First-principles data

We ran one-shot HSE06 on r2SCAN+rVV10 orbitals and geometries on a free-standing rutile (P42/mnm) TiO2(110) slab with 6 cation layers (2×1 cell, bare, 2 Y on Ti sites and 1 O vacancy per 38 Å² cell, dopants in the outermost cation layer) (remark: the same calculation in r2SCAN+rVV10 missed its lab check; includes a lasting rearrangement of the host) and found that its ΔE_seg of Y from the middle of the slab (favorable if < 0) is -0.396 eV per Y.